crystal	symmetry	case	method	shortest Cl–Cl distance [Å]
triclinic YTh3P7Cl	P1	near pair	r2SCAN	3.097
monoclinic Nb2Sn2S5ClSe2	Cm	two solute atoms far from each other	PBE+D3(BJ)	6.461
triclinic Y6O8Cl	P1	near pair	PBE	3.186